r²SCAN gives the (11-20) facet of La<sub>5</sub>NS<sub>4</sub> [#166] (thickness t = 4.0 Å) an electronic DOS in a window of about ±0.2 eV centered on the Fermi energy of 0.919 states/eV per atom.

GGA-PBEsol predicts that Sb incorporated on the Te sublattice (Sb<sub>Te</sub>) in CuGa<sub>2</sub>Te<sub>4</sub> [#111] (1/16 substitution) has an electronic DOS in a window of about ±0.4 eV centered on the Fermi energy of 0.373 states/eV per atom.

GGA-PBEsol predicts that MnAu12Cu3 [P4/mmm] (remark: doubtful) has an electronic DOS in a window of about ±0.4 eV centered on the Fermi energy of 0.364 states/eV per atom.

SevenNet-l3i5 (machine-learned potential) gives a neutral missing Si atom (V<sub>Si</sub>) (8-fold site) in SrRh<sub>4</sub>Si<sub>3</sub> [#123] (32-atom supercell, elemental reference states) an energy of formation of 4.42 eV.

r²SCAN gives Cd incorporated on the In sublattice (Cd<sub>In</sub>) in Ti<sub>4</sub>InN [#11] (1/4 substitution) an electronic DOS in a window of about ±0.4 eV centered on the Fermi energy of 0.824 states/eV per atom.

GGA-PBEsol predicts that a (001) film of ZrNb2Mo2 (about 9 Å thick (on the ordered crystal's own axes), with Cr for the outermost Mo) has an electron work function of 4.29 eV.

LDA predicts that the (100) facet of TiPt<sub>3</sub> [#139] (thickness t = 9.7 Å) has a computed electronic band gap of 0.00 eV.

r2SCAN+SOC gives the (10-10) surface of Hf2Zr7 [P-62m] (22.4 Å film) an electron work function of 4.20 eV.

rev-vdW-DF2 gives a neutral missing S atom (V<sub>S</sub>) (site 6 of 7) in In<sub>2</sub>Sn<sub>3</sub>S<sub>7</sub> [#11] (48-atom supercell, elemental reference states) (remark: doubtful: it includes the strain energy of another functional's geometry) an energy of formation of 1.71 eV.

HSE predicts that the (101) facet of Y<sub>3</sub>Ru<sub>2</sub>In [#123] (thickness t = 9.8 Å) has a computed electronic band gap of 0.00 eV.

r²SCAN gives Bi incorporated on the In sublattice (Bi<sub>In</sub>) in L12 Pt<sub>3</sub>In [#221] (1/8 substitution) an energy of substitution of 1.33 eV.

r²SCAN predicts that the (10-10) facet of Pd<sub>6</sub>InBi<sub>2</sub> [#189] (thickness t = 19.5 Å) has an electronic DOS in a window of about ±0.2 eV centered on the Fermi energy of 0.325 states/eV per atom.